transition-state theory on rev-vdW-DF2//r²SCAN+rVV10 predicts that 1,2,4-triazole adsorbed on a-SiO<sub>2</sub> (4.1 OH/nm²) (in-plane cell area 1.45 nm², pressure of the gas 10 Pa) (remark: not checked against measurements; one patch of a glass that a learned potential made; the slab has a lower form) has a log10 of the fractional coverage of physisorbed or chemisorbed intact molecules in equilibrium with the gas at 250 °C, not counting reactions of -2.5. transition-state theory on optB88-vdW//r²SCAN+rVV10 predicts that pentanenitrile adsorbed on bare TiN(100) (1.16 nm² cell, gas at 10 Pa) (remark: not checked against measurements) has a log10 of the fractional coverage of physisorbed or chemisorbed intact molecules in equilibrium with the gas at 250 °C, not counting reactions of -3.9. transition-state theory on optB88-vdW//r²SCAN+rVV10 gives (1-ethyl-1,4-cyclohexadiene)(ethylbenzene)ruthenium adsorbed on a full inhibitor layer of acetylacetone (enol) (bound by Hacac + NH2* → C5H7O2* + NH3; 3.4 per nm²), less one molecule per cell, on a-Si<sub>3</sub>N<sub>4</sub> with 4.3 NH<sub>2</sub>/nm² and 4.3 NH/nm² (in-plane cell area 1.16 nm², pressure of the gas 10 Pa) (remark: not checked against measurements; one patch of a glass that a learned potential made; the slab has a lower form; with estimated vibrations) a log10 of the fractional coverage of physisorbed or chemisorbed intact molecules in equilibrium with the gas at 250 °C, not counting reactions of -5.2. transition-state theory on rev-vdW-DF2//r²SCAN+rVV10 predicts that MoCl5 adsorbed on a full inhibitor layer of acetic acid (bound by AcOH + OH* → C2H3O2* + H2O; 5.4 per nm²) on a-Al<sub>2</sub>O<sub>3</sub> (7.2 OH/nm²) (in-plane cell area 1.11 nm², pressure of the gas 10 Pa) (remark: not checked against measurements; one patch of a glass that a learned potential made; the reference layer relaxed to a lower form; the slab has a lower form; with estimated vibrations) has a log10 of the fractional coverage of physisorbed or chemisorbed intact molecules in equilibrium with the gas at 400 °C, not counting reactions of -9.0. transition-state theory on optB88-vdW//r²SCAN+rVV10 gives (2,4-dimethylpentadienyl)(ethylcyclopentadienyl)ruthenium adsorbed on a-Ta<sub>2</sub>O<sub>5</sub> (4.7 OH/nm²) (in-plane cell area 1.27 nm², pressure of the gas 10 Pa) (remark: not checked against measurements; one patch of a glass that a learned potential made; the slab has a lower form) a log10 of the fractional coverage of physisorbed or chemisorbed intact molecules in equilibrium with the gas at 250 °C, not counting reactions of -0.5. transition-state theory on r²SCAN+rVV10 gives Mo(CO)6 adsorbed on a full inhibitor layer of hexanethiol (bound by HexSH → C6H13* + S* + ½ H2; 2.6 per nm²), less one molecule per cell, on pristine Mo(110) (in-plane cell area 1.54 nm², pressure of the gas 10 Pa) (remark: not checked against measurements; the adsorbed molecule has taken so much charge that it has all but reacted; with estimated vibrations) a log10 of the fractional coverage of physisorbed or chemisorbed intact molecules in equilibrium with the gas at 250 °C, not counting reactions of 0.0. transition-state theory on optB88-vdW//r²SCAN+rVV10 gives phenol adsorbed on bare W(110) (1.13 nm² cell, gas at 10 Pa) (remark: not checked against measurements) a log10 of the fractional coverage of physisorbed or chemisorbed intact molecules in equilibrium with the gas at 250 °C, not counting reactions of 0.0. transition-state theory on optB88-vdW//r²SCAN+rVV10 gives tetraisopropoxohafnium adsorbed on Cu<sub>2</sub>O(100) with 5.6×10¹⁴ cm⁻² bridging OH (copper native oxide model) (in-plane cell area 1.43 nm², pressure of the gas 10 Pa) (remark: not checked against measurements; crowded by its periodic images; includes a rearrangement of the surface) a log10 of the fractional coverage of physisorbed or chemisorbed intact molecules in equilibrium with the gas at 250 °C, not counting reactions of -1.9. transition-state theory on r²SCAN+rVV10 predicts that tricarbonyl(1,3-cyclohexadiene)ruthenium adsorbed on a full inhibitor layer of butanal (bound by butanal → C4H7O* + ½ H2; 3.8 per nm²), less one molecule per cell, on pristine Ru(0001) (in-plane cell area 1.57 nm², pressure of the gas 10 Pa) (remark: not checked against measurements; it binds more strongly between the inhibitors; the inhibitors move aside, over an unknown barrier; with estimated vibrations) has a log10 of the fractional coverage of physisorbed or chemisorbed intact molecules in equilibrium with the gas at 250 °C, not counting reactions of -9.4. transition-state theory on rev-vdW-DF2//r²SCAN+rVV10 predicts that HfI4 adsorbed on a-HfO<sub>2</sub> (6.7 OH/nm²) (in-plane cell area 1.19 nm², pressure of the gas 10 Pa) (remark: not checked against measurements; one patch of a glass that a learned potential made) has a log10 of the fractional coverage of physisorbed or chemisorbed intact molecules in equilibrium with the gas at 250 °C, not counting reactions of 0.0. transition-state theory on rev-vdW-DF2//r²SCAN+rVV10 gives tetrakis(ethylmethylamido)hafnium adsorbed on a full inhibitor layer of 3-hexyne (bound by hexyne → C6H9* + ½ H2; 2.7 per nm²), less one molecule per cell, on bare Cu(111) (1.48 nm² cell, gas at 10 Pa) (remark: not checked against measurements; with estimated vibrations) a log10 of the fractional coverage of physisorbed or chemisorbed intact molecules in equilibrium with the gas at 250 °C, not counting reactions of -8.7. transition-state theory on HSE06-D3(BJ)//r²SCAN+rVV10 predicts that bis(ethylcyclopentadienyl)ruthenium adsorbed on a full inhibitor layer of (dimethylamino)trimethylsilane (bound by SiMe3(NMe2) + H* → SiC3H9* + C2H7N; 3.0 per nm²), less one molecule per cell, on hydroxylated m-ZrO<sub>2</sub>(-111) surface (4.5 bridging OH/nm²) (in-plane cell area 1.33 nm², pressure of the gas 10 Pa) (remark: not checked against measurements; with estimated vibrations) has a log10 of the fractional coverage of physisorbed or chemisorbed intact molecules in equilibrium with the gas at 250 °C, not counting reactions of -3.9.